Computed values

cubic PdSe2 in #205 | r2SCAN+SOC | D(E) averaged from about 0.4 eV below to about 0.4 eV above EF: 0.545 states/eV per atom
trigonal InAl5P3As3 in #156, neutral In antisite on the Al site (In(Al)) (site 3 of 5), supercell size: 36 atoms | DFT-PBEsol | D(E) averaged from about 0.4 eV below to about 0.4 eV above EF: 0.257 states/eV per atom
trigonal BaNbP2O8 in #164 | DFT-PBEsol | D(E) averaged from about 0.4 eV below to about 0.4 eV above EF: 0.371 states/eV per atom
monoclinic Y6SiSe3S2 in #12 | DFT (LDA) | D(E) averaged from about 0.4 eV below to about 0.4 eV above EF: 0.385 states/eV per atom
cubic ordered Na0.625Li0.375 in #229, substitutional Hf impurity at the Na site (Hf(Na)) (next to 8 Na), substitution level 1/20 | OFR2 (remark: doubtful: the cell isn't fully relaxed) | D(E) averaged from about 0.4 eV below to about 0.4 eV above EF: 0.563 states/eV per atom
orthorhombic Ca2TiNi3As4 in #21 | DFT-PBEsol | D(E) averaged from about 0.4 eV below to about 0.4 eV above EF: 0.492 states/eV per atom
orthorhombic Ag2ClF2 in #70, substitutional Te impurity at the Cl site (Te(Cl)), substitution level 1/6 | r2SCAN+SOC | D(E) averaged from about 0.4 eV below to about 0.4 eV above EF: 0.483 states/eV per atom
hexagonal Hf6Zr2Mn in #189, substitutional Ta impurity at the Zr site (Ta(Zr)), substitution level 1/6 | DFT-PBEsol | D(E) averaged from about 0.4 eV below to about 0.4 eV above EF: 1.131 states/eV per atom
rhombohedral Ba6PdN in #148, substitutional S impurity at the N site (S(N)), substitution level 1/4 | DFT-HSE06 | D(E) averaged from about 0.4 eV below to about 0.4 eV above EF: 0.816 states/eV per atom
tetragonal Hf4AuS8 in #119, neutral Au interstitial (Au(i)), supercell size: 26 atoms | r2SCAN+rVV10 | D(E) averaged from about 0.4 eV below to about 0.4 eV above EF: 0.324 states/eV per atom
orthorhombic GaAlNAs in #31, substitutional Zn impurity at the Al site (Zn(Al)), substitution level 1/8 | DFT-HSE06 | D(E) averaged from about 0.4 eV below to about 0.4 eV above EF: 0.049 states/eV per atom
FeIrPt6 in C2/m | DFT-PBEsol | D(E) averaged from about 0.4 eV below to about 0.4 eV above EF: 0.956 states/eV per atom | spin polarisation in the vicinity of the Fermi level: 4.04 % | max. atomic spin moment ms: 3.195 Bohr magnetons